compound; case; method; remark; result
slab model of the orthorhombic Pbcn Hf0.5Zr0.5O2 (111) surface (free-standing, 5 cation layers); indexed with a = 4.9 Å, b = 5.7 Å, c = 5.2 Å, alternating Hf/Zr planes, -1.5% in-plane biaxial strain, unpassivated; r2SCAN+rVV10; "not checked against measurements; it may have no barrier to the lower form; only metastable"; "average bond length d_avg in cation layer 1 counted from the face on the positive side of the polarization 2.098 Å; average bond length d_avg in cation layer 2 counted from the face on the positive side of the polarization 2.116 Å; average bond length d_avg in cation layer 3 counted from the face on the positive side of the polarization 2.110 Å; average bond length d_avg in cation layer 4 counted from the face on the positive side of the polarization 2.102 Å; average bond length d_avg in cation layer 5 counted from the face on the positive side of the polarization 2.085 Å"
free-standing (110) slab of polar orthorhombic (Pca21) HfO2 with 8 cation layers; peroxide-type oxygen adsorption on both sides, 1 O per side per 36 Å² cell, polar c-axis; r2SCAN+rVV10; not checked against measurements; "average bond length in cation layer 1 from the surface (averaged over both surfaces) 2.100 Å; average bond length in cation layer 2 from the surface (averaged over both surfaces) 2.116 Å; average bond length in cation layer 3 from the surface (averaged over both surfaces) 2.128 Å; average bond length in cation layer 4 from the surface (averaged over both surfaces) 2.127 Å"
P-3m1 hexagonal La2O3 (0001) film, free-standing, 4 cation layers; indexed with a = 3.9 Å, b = 3.9 Å, c = 6.1 Å, (2×2) slab, each surface with 3 adsorbed HCl per 53 Å²; r2SCAN+rVV10; "not checked against measurements; the film left that phase as it relaxed, and what it became depends on the search; the phase may yet survive in DFT; sensitive to the arrangement of H"; "layer-averaged bond length for cation layer 1 (layer 1 at the face with the higher vacuum level) 2.599 Å; layer-averaged bond length for cation layer 2 (layer 1 at the face with the higher vacuum level) 2.442 Å; layer-averaged bond length for cation layer 3 (layer 1 at the face with the higher vacuum level) 2.442 Å; layer-averaged bond length for cation layer 4 (layer 1 at the face with the higher vacuum level) 2.596 Å"